Computed values

crystal	symmetry	system	theory	Seebeck coefficient at 600 K and a hole concentration of 10²¹ cm⁻³ in the constant relaxation time approximation [μV/K]	hole transport effective mass at 600 K and a carrier density of 10²¹ cm⁻³ [m_0]	N$_{v}$*K* at 600 K for a hole density of 10²¹ cm⁻³	p-type power factor maximised over carrier concentration at 600 K for a 10 fs scattering time [μW/(cm K²)]	maximum p-type power factor along the best axis at 600 K (τ = 10 fs) [μW/(cm K²)]	best-to-worst-axis S²σ ratio at 600 K, at the hole concentration that maximizes the best-axis S²σ
Zr$_{2}$FeNiSb$_{2}$	I$\bar{4}$2d, tetragonal	temperature: 600, bands: hse06, doping: 21	Boltzmann transport at a constant relaxation time (r²SCAN's bands fitted to HSE06's, with spin-orbit coupling)	186	1.73	3.8	56.3	81.5	13.6
P2Se3	P21/c	temperature: 600, bands: hse06, doping: 21	Boltzmann transport at a constant relaxation time (r²SCAN's bands fitted to HSE06's, with spin-orbit coupling)	150	2.88	1.1	22.7	39.1	2.9